formula & symmetry & case & method & remark & result \\
\hline
SrCa3Zn8 & P3m1, #156 & - & hybrid DFT (HSE06) & - & electronic density of states near the Fermi level (within about 0.4 eV) 0.378 states/eV per atom \\
Ta2WMo & F-43m, #216 & neutral W vacancy (VW), 32-atom host supercell & DFT (r2SCAN) & - & electronic density of states near the Fermi level (within about 0.4 eV) 0.788 states/eV per atom \\
Y4AlS3 & Cmmm, #65 & neutral interstitial Y (Y_i), 32-atom host supercell & r2SCAN+SOC & - & electronic density of states near the Fermi level (within about 0.4 eV) 0.394 states/eV per atom \\
Ta5As2P3 & P-6m2, #187 & neutral P vacancy (VP) (site 2 of 2), 30-atom host supercell & rev-vdW-DF2 & - & electronic density of states near the Fermi level (within about 0.4 eV) 0.312 states/eV per atom \\
C15 NbCr2 & Fd-3m & Ga substituting for Cr, 1 in 16 & DFT (r2SCAN) & - & electronic density of states near the Fermi level (within about 0.4 eV) 0.883 states/eV per atom \\
CaMg5Pt6 & Cmmm & - & HSE12 & - & electronic density of states near the Fermi level (within about 0.4 eV) 0.183 states/eV per atom \\
Sb3Se2 & R-3m, #166 & Te substitutional on Se (TeSe), 1/14 substitution & HSE06+D3(BJ) & - & electronic density of states near the Fermi level (within about 0.4 eV) 0.416 states/eV per atom \\
Ti3Rh4Ni & P4/mmm, #123 & - & OFR2 & doubtful: the average over energy may be far from the value at the Fermi level itself, and can even change the other way & electronic density of states near the Fermi level (within about 0.4 eV) 0.899 states/eV per atom \\
La3AuAl3Si2 & P31m, #157 & neutral Al antisite on the Si site (AlSi), 27-atom host supercell & OFR2 & - & electronic density of states near the Fermi level (within about 0.4 eV) 0.457 states/eV per atom \\
NdRu4Sb12 & Im-3, #204 & - & PBEsol+U & - & electronic density of states near the Fermi level (within about 0.4 eV) 0.544 states/eV per atom; spin polarization near the Fermi level 8.17 %; largest on-site spin moment 3.108 μB \\
NbMo3 & P4/mmm, #123 & Sn substitutional on Nb (SnNb), 1/8 substitution & r2SCAN+SOC & - & electronic density of states near the Fermi level (within about 0.4 eV) 0.585 states/eV per atom \\
Hf6PtSn & Pm-3, #200 & Ir substitutional on Pt (IrPt), 1/4 substitution & DFT (r2SCAN) & - & electronic density of states near the Fermi level (within about 0.4 eV) 0.918 states/eV per atom \\
V2GaC & P63/mmc & Ta substituting for V, 6.25% Ta & hybrid DFT (HSE06) & - & electronic density of states near the Fermi level (within about 0.4 eV) 0.400 states/eV per atom \\
Sc4Co3Zn & P4/mmm, #123 & Cd substitutional on Zn (CdZn), 1/4 substitution & DFT-PBEsol & - & electronic density of states near the Fermi level (within about 0.4 eV) 0.589 states/eV per atom; spin polarization near the Fermi level 8.14 %; largest on-site spin moment 0.409 μB \\
V2AlC MAX phase & P6_3/mmc, #194 & As substitutional on Al (As_Al), 1/8 substitution & vdW-DF-C09 & - & electronic density of states near the Fermi level (within about 0.4 eV) 0.561 states/eV per atom \\
IrPtSi & F-43m, #216 & As substitutional on Si (AsSi), 1/8 substitution & vdW-DF3-opt1 & - & electronic density of states near the Fermi level (within about 0.4 eV) 0.298 states/eV per atom \\
La6AuGa & C2/m & In substituting for Ga, 1 in 4 & hybrid DFT (HSE06) & doubtful: the cells may differ in a second way, such as a distortion that only some of them made, so their differences needn't come from the stated change & electronic density of states near the Fermi level (within about 0.4 eV) 1.000 states/eV per atom \\
SrIr4Zn8 & C2/m & neutral N interstitial, 26-atom cell & DFT (r2SCAN) & - & electronic density of states near the Fermi level (within about 0.4 eV) 0.387 states/eV per atom \\
Al4NP2As & Pmm2, #25 & - & DFT-PBEsol & - & electronic density of states near the Fermi level (within about 0.4 eV) 0.041 states/eV per atom \\
Sn2Pt3S2Se8 & P3m1, #156 & Te substitutional on S (TeS) (next to 3 Pt), 1/6 substitution & OFR2 & - & electronic density of states near the Fermi level (within about 0.4 eV) 0.141 states/eV per atom \\
Hf3TaAl2C2 & P3m1, #156 & Y substitutional on Hf (YHf) (site 2 of 3), 1/12 substitution & DFT-PBEsol & - & electronic density of states near the Fermi level (within about 0.4 eV) 0.370 states/eV per atom \\
Co3Si & P63/mmc & Pb substituting for Co, 1 in 18 & DFT-PBEsol & - & electronic density of states near the Fermi level (within about 0.4 eV) 1.316 states/eV per atom \\
ZrPt2Si2 & P4/nmm & - & hybrid DFT (HSE06) & - & electronic density of states near the Fermi level (within about 0.4 eV) 0.286 states/eV per atom \\
SnGe11 & R3, #146 & - & rVV10 & - & electronic density of states near the Fermi level (within about 0.4 eV) 0.084 states/eV per atom \\